(0001) face of wurtzite-structure ZnO after hydroxylation, carrying 5.6 OH bridges per nm², surface Zn atom (bonded to 3 O, and to N of the adsorbate; 1.2 Å below the adsorbate-free surface's top heavy atom; one of 2 alike) beside the adsorbed product of the step O-H* + Hf(NMe2)4 → O-Hf(NMe2)3* + HNMe2, surface coverage 0.92 nm⁻²
functional: r2SCAN+rVV10
remark: the slab has an unscreened polarization field; the product may have lower forms
length of the shortest zinc–oxygen bond: 1.98 Å
maximum Zn–O bond length: 2.01 Å
zinc–nitrogen bond distance to the adsorbate: 2.05 Å